Simulation summary

formula  symmetry  case  functional  remark  result
Sr$_{4}$PbO$_{5}$  I4  neutral antisite strontium on the lead sublattice (Sr$_{Pb}$), 40-atom cell, from the pure elements  hybrid DFT (HSE06)  -  E$_{form}$ -3.48 eV
BaZn$_{3}$P$_{3}$  Pm$\bar{3}$n  cadmium-for-zinc substitution (Cd$_{Zn}$), 1 in 12  DFT (LDA)  doubtful: it includes the strain energy of another functional's geometry  energy of substitution 0.64 eV
Mg$_{3}$Y$_{3}$PdGa$_{2}$  P31m  -  optB88-vdW  -  N(E) within ~0.4 eV of E$_{F}$ 0.719 states/eV per atom
PtAu$_{3}$  P$\bar{6}$m2  cobalt-for-platinum substitution (Co$_{Pt}$), 1 in 9  DFT (r2SCAN)  doubtful  N(E) within ~0.4 eV of E$_{F}$ 0.427 states/eV per atom
MgZn$_{2}$S$_{2}$Se  Imm2  (010) surface, 11.8 Å film  SOGGA  -  surface energy σ 0.51 J/m²
Nb$_{2}$WTiC$_{4}$  R3m  -  DFT-PBEsol  -  volume 10.5 Å³ per atom
YGaSe$_{2}$  R3m  -  hybrid DFT (HSE06)  -  volume 26.6 Å³ per atom
TaNbP2  Pc  (010) surface, 4.7 Å film  DFT (r2SCAN)  -  surface energy σ 2.12 J/m²
V$_{3}$PtN  C2/m  (110) surface, 10.6 Å film  hybrid DFT (HSE06)  -  N(E) within ~0.2 eV of E$_{F}$ 0.441 states/eV per atom
ThNiAl  P-62m  (10-10) surface, 12.0 Å film  hybrid DFT (HSE06)  -  E$_{vac}$ − E$_{F}$ 2.97 eV
beta-silver aluminium oxide  -  cadmium-for-aluminum substitution (Cd$_{Al}$), 1 in 8  MGGAC  -  calculated energy of the lowest unoccupied state relative to the highest occupied state 0.000 eV
PtNi$_{6}$AgAl$_{8}$  Cmmm  neutral antisite silver on the nickel sublattice (Ag$_{Ni}$) (site 3 of 3), 32-atom cell, from the pure elements  MACE-MPA-0 (machine-learned potential)  -  E$_{form}$ 1.74 eV
Y$_{2}$CN$_{2}$O$_{2}$  P6$_{3}$/mmc  neutral oxygen interstitial (O$_{i}$), 42-atom cell, from the pure elements  hybrid DFT (HSE06)  -  E$_{form}$ 0.83 eV
Sc$_{4}$BiTe$_{3}$  I4/mmm  indium-for-bismuth substitution (In$_{Bi}$), 1 in 4  hybrid DFT (HSE06)  -  energy of substitution 0.57 eV
InAl$_{2}$NAs$_{2}$  I$\bar{4}$m2  -  DFT (r2SCAN)  -  cell parameter a 3.824 angstrom; cell parameter along the c axis 15.70 angstrom
Bi2Te3-type In2Te3  R-3m  Cd substituting for In, 1 in 14  r²SCAN+D3(BJ)  -  cell parameter a 4.282 angstrom; cell parameter along the c axis 28.87 angstrom; mean dopant-site bond length (CN = 6) 3.028 angstrom; lattice volume change on a per-atom basis -0.940 %